Computed values

[evGW@r2SCAN] monoclinic Rb3BAs2 (space group C2/c), at p = 4.5 GPa: calculated direct gap Eg,dir = 3.238 eV
[PBEsol] rhombohedral CaSnTe2 (space group R-3m) (remark: doubtful): average ε∞ = 12.53, κl,avg (300 K) = 3.148 W/mK, κL perpendicular to c at room temperature = 3.062 W/mK, κL,c(300 K) = 3.321 W/mK, average lattice thermal conductivity of the isotopically pure crystal at room temperature = 3.210 W/mK, long-wavelength refractive index n∞ averaged over polarisation directions = 3.540
[r2SCAN+D3(BJ)] tetragonal Nb2S (space group P4/nmm), +3% strain along the [110] axis, no transverse cell relaxation: mean NN distance = 2.552 Å, shortest Nb–X distance (X in the first shell) = 2.517 Å, distance from niobium to the furthest atom in its first coordination sphere = 3.382 Å
[PET-OMAD-S (machine-learned potential)] orthorhombic In2AlBSb4 (space group Amm2): polycrystalline shear modulus in the Voigt-Reuss-Hill approximation = 24.47 GPa, Young's modulus (Voigt–Reuss–Hill average) = 63.53 GPa, VRH Poisson's ratio = 0.298, empirical-model Hv = 3.695 GPa, speed of sound (longitudinal, polycrystalline) = 3.930 km/s, speed of sound (shear waves, polycrystal) = 2.107 km/s
[EAM (force field)] rhombohedral Ta5Mo2 (space group R-3m): polycrystalline shear modulus in the Voigt-Reuss-Hill approximation = 79.66 GPa, Young's modulus (Voigt–Reuss–Hill average) = 211.8 GPa, elastic stiffness c11 = 322.0 GPa, elastic stiffness c12 = 156.7 GPa, elastic stiffness c13 = 142.1 GPa, elastic stiffness c33 = 333.2 GPa
[HSE06] tetragonal FeCo4Ge3 (space group P4/mmm): mean atomic volume = 12.1 A^3/atom
[OFR2] SnGe3C2 (space group P3m1): ΔHf = 0.58 eV per atom
[HSEsol] tetragonal Co2VSi3 (space group P-4m2): calculated energy gap = 0.00 eV
[evGW0@r2SCAN] rhombohedral TlBiSe2 (space group R3m): calculated energy gap = 0.90 eV
[PBEsol+D3(BJ)] tetragonal SrLi2SiTe4 (space group I-42m), (001) plane strained biaxially by +2.4%: strain energy = 6.555 meV atom⁻¹, average in-plane stress (tensile positive) = 1.560 GPa
[OFR2] trigonal HfTa3C2As2 (space group P3m1) (remark: doubtful: it includes the strain energy of another functional's geometry): ΔHf = -0.81 eV per atom
[SCAN] orthorhombic PbGeSiN4 (space group Imma) (remark: doubtful: it includes the strain energy of another functional's geometry): ΔHf = 0.25 eV per atom